Computed values

formula, symmetry, case, method, remark, result
O6 Pb2 Ti1 Zr1, "P4mm, No. 99", [100] axis strained uniaxially by +1.5%, PBEsol, doubtful, hole mass (harmonic mean over directions) 0.502 m_e
As1 Nb4 P3, "C2, No. 5", [010] axis strained uniaxially by -3%, PBE, -, lattice constant a 4.814 Å; lattice constant b 11.15 Å; lattice constant c 4.814 Å; density 6.934 g/cm³; mean distance to the nearest neighbour 2.536 Å; shortest distance from Nb to its first shell of neighbours 2.513 Å
C1 Ge3 Si3 Sn1, "Cm, No. 8", -0.75% biaxial strain parallel to (001), PBE, -, "energy relative to the unstrained cell 1.015 meV/atom; mean in-plane stress, positive in tension -1.093 GPa"
Ge1 N8 Si5, "Pm, No. 6", "(001)-plane biaxial strain: -2.4%, cell clamped out of plane", GFN1-xTB (tight binding), -, "energy relative to the unstrained cell 18.67 meV/atom; mean in-plane stress, positive in tension -11.29 GPa"